Computed values

clean W(110) surface, reaction [S]* + MoCp2H2 → H* + [S]MoH(C5H5)2* (MoCp2H2 = bis(cyclopentadienyl)dihydridomolybdenum) at a full inhibitor layer of butanethiol (bound by BuSH → C4H9* + S* + ½ H2; 2.7 per nm²), simulation cell cross-section 1.48 nm² / rev-vdW-DF2//r2SCAN+rVV10 (remark: not checked against measurements) / reaction energy (from the separated reactants to the adsorbed products) 0.29 eV / reaction energy (from the separated reactants to the separated products) 2.97 eV
dissociation of adsorbed AlCl2I into adsorbed AlCl2 and I on the Al/Ir-terminated IrAl(110) surface / r2SCAN+rVV10//rev-vdW-DF2 (remark: this method puts whole depositions too far uphill) / reaction energy (each species adsorbed separately) -0.25 eV
amorphous phase of SiO<sub>2</sub>, reaction Si-O + HF → Si-F + H-O of one molecule with one Si-O bond, attack on Si bonded to 4 O, cleaving one typical 1.63 Å bond to O that bridges 2 Si at 128° / r2SCAN on r2SCAN+rVV10 geometries (remark: the same calculation in r2SCAN+rVV10 missed its lab check on reaction energies; a learned potential made the glass) / reaction energy (from the free gas and the empty glass, negative if favourable) 0.36 eV
bond-breaking step that turns adsorbed CH<sub>2</sub>CN into adsorbed CHCN plus hydrogen adatom on N/Ti-terminated TiN(100) / r2SCAN+rVV10//rev-vdW-DF2 (remark: not checked against measurements) / reaction energy (each species adsorbed separately) 1.10 eV